Formula	Symmetry	Theory	Peak figure of merit with holes at 600 K for the lattice scaled from 300 K
SrTa8O14	Pbam, orthorhombic	derived from AMSET without the carriers' screening of phonons (r2SCAN's bands fitted to HSE06's, with spin-orbit coupling), and from the phonons' Boltzmann equation (r2SCAN)	0.0267